ordered Ga0.8Al0.2As(010) surface (Cm), 8.2-Å-thick slab
functional: GGA-PBE
surface energy σ: 0.58 J/m²

ordered CdSe0.5Te0.5(11-20) surface (P3m1), 9.1-Å-thick slab
functional: PET-OMat-S (machine-learned potential)
surface energy σ: 0.16 J/m²

HfTaNbC3 (Imm2)
functional: r2SCAN+D3(BJ)
cell volume per atom: 11.4 A^3/atom

PtCu2(11-20) surface (P-3m1), 4.0-Å-thick slab
functional: GGA-PBE
average nearest-neighbor distance: 2.528 angstrom
slab thickness d between the centres of the outermost atoms: 2.656 angstrom
separation of the closest pair of atoms: 2.453 angstrom

Ga2AlAs3(010) surface (Imm2), 6.1-Å-thick slab
functional: revTPSS
remark: doubtful: it includes the strain energy of another functional's geometry
surface energy σ: 0.64 J/m²

HfVO4(010) surface (Cmmm), 13.3-Å-thick slab
functional: revPBE
N(E) within ~0.2 eV of EF: 0.432 states/eV per atom
maximum local spin moment: 1.136 Bohr magnetons

Ag2F(11-20) surface (P-3m1), 4.3-Å-thick slab
functional: r²SCAN
work function Φ: 4.22 eV

ordered Al0.75Ga0.25As (P3m1)
functional: GGA-PBEsol
cell volume per atom: 22.8 A^3/atom

ordered BiSbSe0.5S0.5Te2 (Cm)
functional: MACE-MPA-0 (machine-learned potential)
B0: 15 GPa

ordered In0.5Ga0.5Se (P63mc), two-dimensional crystal, 3L
functional: HSEsol
calculated bandgap energy: 1.47 eV

LaFe2AsN(100) surface (Cmcm), 7.7-Å-thick slab
functional: GGA-PBEsol
remark: doubtful
N(E) within ~0.2 eV of EF: 0.957 states/eV per atom

Tl3AsSeS2 (Cm)
functional: r²SCAN
average S nearest-neighbor distance: 2.249 angstrom

HgTe (F-43m), Cu substituting for Hg, 1 in 16
functional: r²SCAN
lattice parameter along the a axis: 6.519 angstrom
average of the 4 shortest interatomic distances from the doping site: 2.579 angstrom
relative variation of the volume per atom: -2.522 %

10H-PbI2 (P3m1), two-dimensional crystal, 1L nanosheet
functional: PBE+D3
ionization potential (IP): 6.40 eV

hexagonal Li3P (P63/mmc), As substituting for P, under +2% of biaxial strain in the (0001) plane, 1 in 18
functional: GGA-PBEsol
substitution energy: -0.06 eV

ordered Si0.75Ge0.25 (P-4m2)
functional: Tersoff (force field)
highest zone-center phonon frequency of the computed cell: 518.0 cm^-1
ΔE_mix vs. Fd-3m Si and Fd-3m Ge: 5.782 meV/atom

TaSnS4 (P2/m), two-dimensional crystal, 1L nanosheet
functional: DFT-LDA
E_form: -0.76 eV atom⁻¹

Ba3CdFe2O6 (C2/m)
functional: vdW-DF-cx
remark: doubtful
N(E) within ~0.4 eV of EF: 0.341 states/eV per atom
spin polarisation near the Fermi level: -49.68 %

BaSi, thin (100)-oriented layer, ≈7-Å-thick layer
functional: vdW-DF-cx
N(E) within ~0.2 eV of EF: 0.756 states/eV per atom

ordered MnCoAl1.5In0.5 (Fmmm)
functional: PET-OMat-S (machine-learned potential)
Voigt–Reuss–Hill shear modulus: 62.09 GPa
VRH-averaged elastic modulus E: 160.3 GPa
highest zone-center phonon frequency of the computed cell: 350.5 cm^-1
energy relative to the composition-weighted average of MnCoAl2 and MnCoIn2 in their P4/mmm forms: 85.78 meV/atom
VRH Poisson's ratio: 0.291
polycrystalline longitudinal elastic wave velocity vl: 5.622 km/s

β-brass (CuZn), magnesium incorporated on the zinc sublattice (Mg_{Zn}), substituted fraction x = 1/16
functional: r²SCAN
lattice parameter along the a axis: 2.933 angstrom
average of the 8 shortest interatomic distances from the doping site: 2.599 angstrom
relative variation of the volume per atom: 1.034 %

ordered Sn0.5Ge0.5Se (Pmc21), two-dimensional crystal, 2L
functional: rev-vdW-DF2
average nearest-neighbor distance: 2.634 angstrom
vertical distance between the top and bottom atoms: 8.452 angstrom
mean spacing of neighbouring layers: 5.630 angstrom

MnFeP2Te6 (R3), sheet, 1 layer
functional: DFT-LDA
remark: doubtful: it includes the strain energy of another functional's geometry
cleavage energy: 0.28 J/m²

BPS4 (I222), neutral P vacancy, under +2.4% of biaxial strain in the (001) plane, 36-atom cell
functional: rev-vdW-DF2
average displacement of first-nearest-neighbor atoms away from the defect site: -0.390 angstrom
largest host-atom relaxation distance: 0.462 angstrom

CoNiSi4 (P4/mmm), arsenic incorporated on the silicon sublattice (As_{Si}), 25% As doping, -1% biaxial strain in the (001) plane
functional: GGA-PBE
N(E) within ~0.4 eV of EF: 0.312 states/eV per atom

IrCuAl3 (P3m1)
functional: DFT-LDA
N(E) within ~0.2 eV of EF: 0.202 states/eV per atom

ScSbSe2Te (R3m), Br substituting for Se (6-fold site), 1 in 14
functional: MACE-MPA-0+D3(BJ) (machine-learned potential)
substitution energy: 0.09 eV

ordered Sn0.75Si0.25O2 (Cmmm), nitrogen incorporated on the oxygen sublattice (N_{O}) (next to 1 Si and 2 Sn), substituted fraction x = 1/16
functional: SevenNet-l3i5 (machine-learned potential)
substitution energy: 4.62 eV

Fe2PtPdNi8 (Pm)
functional: GGA-PBE
E_form: -0.06 eV atom⁻¹

TaMoS2Se2 (P3m1), arsenic incorporated on the sulfur sublattice (As_{S}) (next to 3 Ta), substituted fraction x = 1/8
functional: SevenNet-l3i5 (machine-learned potential)
remark: doubtful: it includes the strain energy of another functional's geometry
substitution energy: 1.47 eV

TiGeSi (F222), (110) surface, 6.3 Å film
functional: GGA-PBEsol
N(E) within ~0.2 eV of EF: 0.488 states/eV per atom

Ge3Sb2Se6 (R3m), silicon incorporated on the antimony sublattice (Si_{Sb}) (site 2 of 2), dopant: Si, 16.7%
functional: rVV10
N(E) within ~0.4 eV of EF: 0.148 states/eV per atom